{"compound": "KAgF2", "space_group": "Pmma", "method": "PBEsol", "remark": "doubtful: the cell and its end members may not have kept one structure", "mixing energy relative to AgF and KF in the P63/mmc structure [meV/atom]": 49.42}